Computed values

r²SCAN+D4 predicts that YOI in C2/m has a calculated energy band gap of 3.46 eV.

r²SCAN+rVV10 predicts that GaKSi in P6_3/mmc has a bulk modulus B0 of 38 GPa.

DFT (r2SCAN) predicts that Ti2SnC MAX phase in P63/mmc has an enthalpy of formation of -0.80 eV/atom.

r²SCAN+rVV10 gives HfRb2F6 in P-3m1 a net magnetization of 0.00 μ_B/atom.

hybrid DFT (HSE06) gives InMg2AgS4 in Cm a calculated energy band gap of 1.70 eV.

DFT (r2SCAN) predicts that L10 CoNi in P4/mmm has an enthalpy of formation of -0.01 eV/atom.

DFT (PBEsol) gives Rb2SiF6 in P-3m1 a calculated minimum direct band gap of 7.22 eV.

HSE06+D3 gives YPdSb in F-43m a calculated minimum direct band gap of 1.44 eV, a mass per unit volume of 7.85 g/cc and a formation energy with respect to competing phases of -137 meV per atom.

r²SCAN+rVV10 gives RbLuSe2 in R-3m a mass per unit volume of 5.98 g/cc, a formation energy with respect to competing phases of -189 meV per atom and an E_coh per atom of 4.66 eV/atom.

DFT (PBEsol) gives MgZrF6 in Fm-3m a mass per unit volume of 2.99 g/cc.

DFT (r2SCAN) predicts that AlZrNi2 in Fm-3m has an atomic volume of 14.1 Å³ per atom.

r²SCAN+rVV10 predicts that HfCs2F6 in P-3m1 has a static k value of 6.7.